Ag4Si in P-421c; r2SCAN; absorption of a small sphere in water (400 to 700 nm) 11 μm²/μm³; absorption of a small sphere in water (700 to 1350 nm) 2.5 μm²/μm³
LiCuVO4 in Imma; r2SCAN shifted to the HSE06 gap; refractive index at 589 nm (along a) 2.26; refractive index at 589 nm (along b) 2.19; refractive index at 589 nm (along c) 2.07
Cu2HgI4 in P-42m; r2SCAN+rVV10; electron density of states mass 0.26 m_e; effective density of conduction states at 300 K 3.4e+18 per cm³; distance to the next conduction band 2.20 eV; hole mass 1.1 m_e; hole density of states mass 1.9 m_e; effective density of valence states at 300 K 6.5e+19 per cm³
CaP4 in P21/c; r2SCAN; elastic constant (C11) 81.7 GPa; elastic constant (C12) 38.4 GPa; elastic constant (C13) 40.4 GPa; elastic constant (C22) 70.7 GPa; elastic constant (C23) 39.3 GPa; elastic constant (C33) 97.2 GPa
Ca$_5$Ni$_2$As in I4/mcm; r2SCAN (remark: metallic, and in good metals electrons carry most of the heat); bulk over shear modulus 1.86; longitudinal sound speed 4.65 km/s; transverse sound speed 2.60 km/s; mean sound speed 2.89 km/s; Debye temperature 294 K; minimum lattice thermal conductivity 0.64 W/(m K)
Ba$_3$Au$_4$ in R$\bar{3}$; r2SCAN; electrons per atom (filled shells, Ba 5p) 6.0; band centre from the Fermi level (filled shells, Ba 5p) -14.23 eV; electrons per atom (filled shells, Au 5d) 9.8; band centre from the Fermi level (filled shells, Au 5d) -4.55 eV
RbFeCl3 in C2/c; r2SCAN+U; energy of formation -1.67 eV per atom
Cu$_2$Mo(NH$_3$)$_4$(CN)$_8$ in Fdd2; r2SCAN+rVV10; quadrupole coupling size (Mo) 5.63 MHz; highest NQR line (Mo) 1.58 MHz
Ca$_2$Ni$_4$GeSb$_3$ in P$\bar{4}$m2; r2SCAN; energy of formation -0.55 eV per atom
Zr$_2$VPd$_9$ in P4/mmm; r2SCAN; net moment 0.00 μB per atom
C$_{12}$H$_{10}$CrO$_3$S in P2$_1$; HSE06; computed band gap 4.11 eV
C$_9$H$_{10}$N$_2$S in P$\bar{1}$; r2SCAN+rVV10; elastic constant (C11) 25.1 GPa; elastic constant (C12) 9.3 GPa; elastic constant (C13) 7.6 GPa; elastic constant (C22) 17.9 GPa; elastic constant (C23) 7.0 GPa; elastic constant (C33) 35.8 GPa
Rb$_3$LaO$_3$ in Imma; r2SCAN; mean Bader basin volume (Rb) 28.4 Å³; mean Bader basin volume (La) 22.4 Å³; mean Bader basin volume (O) 19.3 Å³
Sc$_3$ZrIr in C2/m; r2SCAN; mean Bader basin volume (Sc) 13.8 Å³; mean Bader basin volume (Zr) 31.9 Å³; mean Bader basin volume (Ir) 31.5 Å³
Cs$_6$Au$_2$I$_3$Br in C2/m; r2SCAN+rVV10; electrons per atom (filled shells, Cs 5p) 6.0; band centre from the valence band top (filled shells, Cs 5p) -7.29 eV; electrons per atom (filled shells, Au 5d) 10; band centre from the valence band top (filled shells, Au 5d) -1.05 eV; electrons per atom (filled shells, I 5p) 5.7; band centre from the valence band top (filled shells, I 5p) -0.78 eV
BaPtWO$_6$ in P312; r2SCAN; distance to the next valence band 0.35 eV